Simulation summary

crystal	space group	theory	remark	energy of mixing from Li2WO4 and Na2WO4 in the R-3 structure [meV/atom]
sodium lithium tungsten oxide NaLiWO₄	R3	PBE0	doubtful: it includes the strain energy of another functional's geometry	1.760